Simulation summary

crystal, symmetry, theory, remark, theoretical Eg^dir [eV]
TiPbF6, Fm-3m, MVS, -, 3.883
Pb4Se2STe, Cm, HISS+SOC, "doubtful: the k-points may have missed a band edge, or a crossing of bands", 0.812